r2SCAN meta-GGA gives TiSnS$_{2}$ [R-3m] a mean Bader charge (Ti) of 1.76 e, a mean Bader charge (Sn) of 0.41 e and a mean Bader charge (S) of -1.09 e. r2SCAN meta-GGA gives ScAuAl [P-62c] a mean Bader charge (Sc) of 1.63 e, a mean Bader charge (Au) of -2.91 e and a mean Bader charge (Al) of 1.28 e. r2SCAN meta-GGA predicts that HfCoIrGa [F-43m] has a mean Bader charge (Hf) of 1.67 e, a mean Bader charge (Co) of -0.23 e, a mean Bader charge (Ir) of -1.77 e and a mean Bader charge (Ga) of 0.33 e. r2SCAN+rVV10 predicts that C$_{9}$H$_{10}$Br$_{2}$N$_{2}$O$_{3}$ [P-1] has a mean Bader charge (C) of 0.51 e, a mean Bader charge (H) of 0.17 e, a mean Bader charge (O) of -1.25 e, a mean Bader charge (N) of -1.29 e and a mean Bader charge (Br) of 0.00 e. r2SCAN+U gives BaFe(PO$_{4}$)$_{2}$ [C2/m] a mean Bader charge (Ba) of 1.72 e, a mean Bader charge (Fe) of 2.09 e, a mean Bader charge (P) of 3.88 e and a mean Bader charge (O) of -1.45 e. r2SCAN meta-GGA gives KNaNb2O6 [Pm] a mean Bader charge (K) of 0.84 e, a mean Bader charge (Na) of 0.91 e, a mean Bader charge (Nb) of 2.86 e and a mean Bader charge (O) of -1.25 e. r2SCAN meta-GGA gives Mg6AlSn [P4/mmm] a mean Bader charge (Mg) of 1.22 e, a mean Bader charge (Al) of -3.95 e and a mean Bader charge (Sn) of -3.35 e. r2SCAN meta-GGA gives Nb$_{2}$CrRu [P4/mmm] a mean Bader charge (Nb) of 0.77 e, a mean Bader charge (Cr) of -0.30 e and a mean Bader charge (Ru) of -1.23 e.